At the DFT-PBEsol level, Hf3Nb4N7 [#12] shows a bulk modulus B of 291 GPa.

At the r2SCAN+SOC level, Cu3Mo13 [Amm2] shows a density of states N(E) averaged over approximately EF ± 0.4 eV of 0.767 states/eV per atom.

According to DFT-r2SCAN, CrMn2Ir [#225] (remark: doubtful: the run may have ended in a false, metastable or unconverged electronic or spin state) has a density of states N(E) averaged over approximately EF ± 0.2 eV of 1.177 states/eV per atom, a Fermi velocity averaged over the Fermi surface of 2.056 10⁵ m/s, a degree of spin polarisation around EF of 78.99 % and a maximum spin magnetic moment on a single atom of 3.830 μ_B.

According to DFT-HSE06, Ba2Sc2O5 [Pbam] (at 2 GPa) has a volume per atom of 15.3 Å³/atom.

At the MACE-MPA-0 (machine-learned potential) level, Sr2Os4GeP3 [#38] (remark: without LO-TO splitting) shows an ω_max(Γ) of 331 1/cm.

At the PET-OMat-S (machine-learned potential) level, TaRu8 [#139] (+1% strain applied along the [001] axis) shows a volume per atom of 14.3 Å³/atom.

According to DFT-r2SCAN, HfZrPtTe6 [#8] (remark: doubtful: it includes the strain energy of another functional's geometry) has an E_f of -0.77 eV per atom.

At the vdW-DF3-opt1 level, TaCu [R-3m] shows a density of states N(E) averaged over approximately EF ± 0.2 eV of 0.774 states/eV per atom, a Fermi velocity averaged over the Fermi surface of 5.401 10⁵ m/s and a total energy with respect to the CsCl structure type of 81.44 meV per atom.

According to DFT-r2SCAN, ordered Sn0.125Ge0.5625Si0.3125 [#160] has a density of states N(E) averaged over approximately EF ± 0.4 eV of 0.066 states/eV per atom.

According to MS0, CaYCu2Ga4 [#38] (remark: doubtful: it includes the strain energy of another functional's geometry) has an E_f of -0.51 eV per atom.

According to MACE-MPA-0 (machine-learned potential), Sr2ZrPd3Sb4 [P-4m2] has a stiffness matrix element C44 of 6.97 GPa, a Hill-averaged Poisson ratio of 0.405, a longitudinal wave velocity of the polycrystalline aggregate of 3.499 km/s, a S-wave velocity of the polycrystalline material of 1.396 km/s and a Debye temperature ΘD from the average sound velocity of 161.4 K.

According to GW (G₀W₀@r2SCAN), KHS [#26] has a calculated energy band gap of 5.85 eV.